{"compound": "delta-Al3Ni2", "system": "Pb dopant on a Ni site (PbNi), 1 in 12", "method": "DFT-HSE06", "density of states within about 0.4 eV of the Fermi level [states/eV per atom]": 0.172}
{"compound": "Mg5ZnO6 (110) surface", "space_group": "P-4m2", "system": "11.9 Å film", "method": "HSEsol", "ionization potential [eV]": 6.08}
{"compound": "Mg2Ag3PdAl4", "space_group": "P1", "method": "AM05", "density of states within about 0.4 eV of the Fermi level [states/eV per atom]": 0.281}
{"compound": "Ti3IrO", "space_group": "I4/mcm", "system": "neutral O vacancy (VO), 30-atom cell, from the pure elements", "method": "DFT-HSE06", "remark": "doubtful: it includes the strain energy of another functional's geometry", "formation energy [eV]": 5.76}